First-principles data

## amorphous InGaZnO4 quenched at 270 K/ps, O atom (bonded to 2 In and 1 Ga at 1.87 to 2.10 Å), defect-free, melt-quenched sample 3
r²SCAN with semicore states results
remark: such values missed their lab check; a learned potential made the glass
nuclear quadrupole coupling constant C_Q of ¹⁷O: 5.97 MHz